{"formula": "alpha-gallium mononitride", "case": "point defect Ti(i), charge +1, spin 3/2, about C3v symmetry, nucleus: N with 4 Ga at 1.96 to 2.03 Å and 1 Ti at 2.38 Å, 2.38 Å from the atom with the most spin, mean of 3 alike", "xc": "DD-PBE0 on HSE06 geometries", "remark": "the ground state is unsure", "isotropic ¹⁴N hyperfine coupling a [MHz]": 2.77, "axial ¹⁴N hyperfine coupling b (A∥ = a + 2b) [MHz]": 0.48, "quadrupole coupling eQVzz/h of ¹⁴N [MHz]": 0.56, "net spin on the atom (in its Voronoi cell) [electrons]": 0.047}
{"formula": "sinoite (disilicon dinitride oxide)", "case": "V(N)-V(Si) complex, charge 0, spin 1/2, about C1 symmetry, nucleus: N with 2 Si at 1.71 to 1.72 Å, with the most spin", "xc": "DD-PBE0 on HSE06 geometries", "isotropic ¹⁴N hyperfine coupling a [MHz]": 25.8, "axial ¹⁴N hyperfine coupling b (A∥ = a + 2b) [MHz]": 39.7, "quadrupole coupling eQVzz/h of ¹⁴N [MHz]": 5.50, "net spin on the atom (in its Voronoi cell) [electrons]": 0.870}
{"formula": "β-trisilicon tetranitride", "case": "C(Si)-V(N) complex, charge 0, spin 1/2, on the N site with 3 Si at a mean 1.73 Å, about Cs symmetry, nucleus: N with 1 C at 1.45 Å and 2 Si at 1.76 Å, 1.45 Å from the atom with the most spin", "xc": "PBEsol on HSE06 geometries", "isotropic ¹⁴N hyperfine coupling a [MHz]": 20.4, "axial ¹⁴N hyperfine coupling b (A∥ = a + 2b) [MHz]": 4.25, "net spin on the atom (in its Voronoi cell) [electrons]": 0.095}
{"formula": "2H-aluminium nitride", "case": "point defect N(i), charge +2, spin 1/2, about C1 symmetry, nucleus: N with 1 N at 1.19 Å and 2 Al at 1.95 to 1.99 Å, part of the defect, 1.19 Å from the atom with the most spin", "xc": "PBEsol on HSE06 geometries", "isotropic ¹⁴N hyperfine coupling a [MHz]": -0.95, "axial ¹⁴N hyperfine coupling b (A∥ = a + 2b) [MHz]": 16.0, "quadrupole coupling eQVzz/h of ¹⁴N [MHz]": 4.26, "net spin on the atom (in its Voronoi cell) [electrons]": 0.273}
{"formula": "cubic diamond (carbon)", "case": "point defect N(C), charge 0, spin 1/2, about C3v symmetry, nucleus: N with 3 C at 1.47 Å, part of the defect, 2.04 Å from the atom with the most spin", "xc": "DD-PBE0 on HSE06 geometries", "isotropic ¹⁴N hyperfine coupling a [MHz]": 80.0, "axial ¹⁴N hyperfine coupling b (A∥ = a + 2b) [MHz]": 10.7, "quadrupole coupling eQVzz/h of ¹⁴N [MHz]": -5.64, "net spin on the atom (in its Voronoi cell) [electrons]": 0.182}
{"formula": "cubic boron nitride", "case": "V(B)-V(N) complex, charge +1, spin 1/2, about Cs symmetry, nucleus: N with 3 B at 1.47 to 1.50 Å, 2.74 Å from the atom with the most spin, mean of 2 alike", "xc": "PBEsol on HSE06 geometries", "isotropic ¹⁴N hyperfine coupling a [MHz]": 12.4, "axial ¹⁴N hyperfine coupling b (A∥ = a + 2b) [MHz]": 6.70, "quadrupole coupling eQVzz/h of ¹⁴N [MHz]": -1.68, "net spin on the atom (in its Voronoi cell) [electrons]": 0.131}